Computed values

Crystal & Symmetry & Functional & Formation energy [eV/atom] \\
\hline
YAgTe2 & P3m1 & DFT (PBEsol) & -0.88 \\